At the DFT-PBEsol level, GaBAsSb (Pmm2) shows an E_form of 0.18 eV atom⁻¹.
According to PET-MAD-S 1.6 (machine-learned potential), orthorhombic ZrWN (Imma, No. 74) has an E_form of -0.70 eV atom⁻¹.
At the vdW-DF level, rhombohedral GaGeSi6 (R3, No. 146) (remark: doubtful: it includes the strain energy of another functional's geometry) shows an E_form of 0.27 eV atom⁻¹.
According to hybrid DFT (HSE06), MoP2 (Fd-3m) has an E_form of 0.61 eV atom⁻¹.
According to DFT (LDA), tetragonal Ag2LiAsTe4 (I-4, No. 82) (remark: doubtful: it includes the strain energy of another functional's geometry) has an E_form of -0.04 eV atom⁻¹.
At the DFT-PBEsol level, monoclinic In3Al3As4Sb2 (Cm, No. 8) shows an E_form of -0.20 eV atom⁻¹.
At the SCAN level, tetragonal K5PS (P4/mmm, No. 123) shows an E_form of -0.71 eV atom⁻¹.
At the WC level, Mg4PbSiO8 (P3m1) (remark: doubtful: it includes the strain energy of another functional's geometry) shows an E_form of -2.29 eV atom⁻¹.
At the DFT (r2SCAN) level, monoclinic LaScO3 (P2_1/m, No. 11) shows an E_form of -3.78 eV atom⁻¹.
At the GAM level, monoclinic In3AlP3Bi (Cm, No. 8) shows an E_form of 0.13 eV atom⁻¹.
According to WC, rhombohedral KTlBa2Br6 (R3, No. 146) has an E_form of -2.04 eV atom⁻¹.
According to DFT (LDA), tetragonal BaAu2Ga2 (I4/mmm, No. 139) (remark: doubtful: it includes the strain energy of another functional's geometry) has an E_form of -0.60 eV atom⁻¹.
According to DFT (r2SCAN), MgGeSb2 (I-42d) has an E_form of -0.14 eV atom⁻¹.
According to DFT (r2SCAN), InAlTe2 (I4/mcm) (remark: doubtful: it includes the strain energy of another functional's geometry) has an E_form of -0.45 eV atom⁻¹.
According to DFT (r2SCAN), tetragonal BaCu3In (I4mm, No. 107) has an E_form of -0.04 eV atom⁻¹.
According to r2SCAN+D3(BJ), monoclinic LaYAg2Te4 (P2_1, No. 4) has an E_form of -1.12 eV atom⁻¹.
At the rVV10 level, ZrWS4 (P-6m2) shows an E_form of -1.12 eV atom⁻¹.
At the DFT-PBEsol level, orthorhombic TaNbMo2P4 (Amm2, No. 38) shows an E_form of -0.90 eV atom⁻¹.
According to hybrid DFT (HSE06), orthorhombic TiMoSi2 (Pmm2, No. 25) (remark: doubtful: it includes the strain energy of another functional's geometry) has an E_form of -0.41 eV atom⁻¹.
According to MACE-MPA-0 (machine-learned potential), tetragonal CsRbHg2Bi2 (P4mm, No. 99) has an E_form of -0.27 eV atom⁻¹.
At the hybrid DFT (HSE06) level, monoclinic Mg2MnI6 (C2/m, No. 12) (remark: doubtful: it includes the strain energy of another functional's geometry) shows an E_form of -1.20 eV atom⁻¹.
According to r2SCAN+rVV10, monoclinic Ga6P3SbAs2 (Cm, No. 8) has an E_form of -0.39 eV atom⁻¹.
At the SG4 level, MgYPdAg (F-43m) shows an E_form of -0.50 eV atom⁻¹.
At the PET-MAD-S 1.6 (machine-learned potential) level, In2Al2N3P (Cm) shows an E_form of -0.59 eV atom⁻¹.